DFT-r2SCAN run on CaZrRuO6 in P-31c finished: vibrational free energy (50 K) = 63 meV/atom, vibrational free energy (100 K) = 61 meV/atom, vibrational free energy (200 K) = 50 meV/atom, vibrational free energy (298 K) = 33 meV/atom, vibrational free energy (600 K) = -59 meV/atom, vibrational free energy (1000 K) = -235 meV/atom
DFT-r2SCAN run on MgTa2O6 in P42/mnm finished: vibrational free energy (50 K) = 70 meV/atom, vibrational free energy (100 K) = 69 meV/atom, vibrational free energy (200 K) = 60 meV/atom, vibrational free energy (298 K) = 45 meV/atom, vibrational free energy (600 K) = -38 meV/atom, vibrational free energy (1000 K) = -202 meV/atom
r2SCAN+rVV10 run on Pb₂PdBr₆ in P2₁/c finished: vibrational free energy (50 K) = 16 meV/atom, vibrational free energy (100 K) = 7 meV/atom, vibrational free energy (200 K) = -26 meV/atom, vibrational free energy (298 K) = -71 meV/atom, vibrational free energy (600 K) = -253 meV/atom, vibrational free energy (1000 K) = -554 meV/atom
DFT-r2SCAN run on MgPd2PtO6 in Cmmm finished: vibrational free energy (50 K) = 73 meV/atom, vibrational free energy (100 K) = 72 meV/atom, vibrational free energy (200 K) = 65 meV/atom, vibrational free energy (298 K) = 51 meV/atom, vibrational free energy (600 K) = -27 meV/atom, vibrational free energy (1000 K) = -185 meV/atom
r2SCAN+rVV10 run on bismuth disulfide in C2/m finished: vibrational free energy (50 K) = 31 meV/atom, vibrational free energy (100 K) = 26 meV/atom, vibrational free energy (200 K) = 4 meV/atom, vibrational free energy (298 K) = -29 meV/atom, vibrational free energy (600 K) = -171 meV/atom, vibrational free energy (1000 K) = -419 meV/atom
DFT-r2SCAN run on indium titanate in Pnma finished: vibrational free energy (50 K) = 65 meV/atom, vibrational free energy (100 K) = 63 meV/atom, vibrational free energy (200 K) = 54 meV/atom, vibrational free energy (298 K) = 37 meV/atom, vibrational free energy (600 K) = -50 meV/atom, vibrational free energy (1000 K) = -222 meV/atom
DFT-r2SCAN run on SnGe₂O₆ in C2/c finished: vibrational free energy (50 K) = 76 meV/atom, vibrational free energy (100 K) = 75 meV/atom, vibrational free energy (200 K) = 66 meV/atom, vibrational free energy (298 K) = 50 meV/atom, vibrational free energy (600 K) = -33 meV/atom, vibrational free energy (1000 K) = -196 meV/atom
r2SCAN+rVV10 run on SrI2 in Pnma finished: vibrational free energy (50 K) = 13 meV/atom, vibrational free energy (100 K) = 3 meV/atom, vibrational free energy (200 K) = -32 meV/atom, vibrational free energy (298 K) = -80 meV/atom, vibrational free energy (600 K) = -270 meV/atom, vibrational free energy (1000 K) = -582 meV/atom